Simulation summary

According to DFT-r2SCAN, VFeB₂ [Amm2] has a magnetic moment of 0.55 μB per atom. At the DFT-PBEsol level, a film, in (101) orientation, of LaFe₂P₂ (~7 Å thick, indexed on the ordered crystal's axes, outermost P replaced by N) shows a magnetic moment of 0.12 μB per atom. At the DFT-PBEsol level, iron (Fe) [Im-3m] shows a magnetic moment of 2.09 μB per atom. Experiment gives it a saturation moment per atom of 2.219 μB (0 K). According to DFT-PBEsol, FeTi2O4 [Fd-3m] has a magnetic moment of 0.37 μB per atom.